First-principles data

compound & space group & case & theory & remark & result \\
\hline
AlMoTi$_{2}$ & Fm-3m, No. 225 & (110) surface plane, slab thickness = 8.9 Å & PBEsol & - & density of states within about 0.2 eV of the Fermi level 1.027 states/eV per atom \\
ZnSiSb$_{2}$ & R3m, No. 160 & (11-20) surface plane, slab thickness = 4.3 Å & r2SCAN+SOC & doubtful: it includes the strain energy of another functional's geometry & surface energy 0.41 J/m2 \\